Ge3 Ir1 La1 [I4mm, no. 107], (100) face, 4.5 Å thick film by DFT (PBE) => work function 4.21 eV
Pt1 Re2 Ru1 Si2 [Pmn21, no. 31], (100) face, 7.9 Å thick film by RPBE => density of states within about 0.2 eV of the Fermi level 0.701 states/eV per atom
Cd4 S3 Te1 [R-3m, no. 166], (11-20) face, 3.9 Å thick film by DFT (PBEsol) => ionization energy 5.24 eV
SrH2, (111) film, about 10 Å thick, with Br for the outermost H by HSE06 hybrid DFT => calculated band gap 3.00 eV
Be2 Co1 Mn1 [Fm-3m, no. 225], Al replacing Co, 1/8 substitution by DFT (PBEsol) => density of states within about 0.4 eV of the Fermi level 0.444 states/eV per atom, spin polarisation near the Fermi level -43.76 %, net spin moment of the cell 23.69 μB, largest spin moment on one atom 2.426 μB
Ti2InC MAX phase by WC => density of states within about 0.4 eV of the Fermi level 0.377 states/eV per atom
boron phosphide (BP), isolated sheet by PBEsol+D3(BJ) => electron affinity 4.30 eV
Co1 Mo1 Ta1 [P3m1, no. 156] by EAM (force field) => volume 15.2 Å³/atom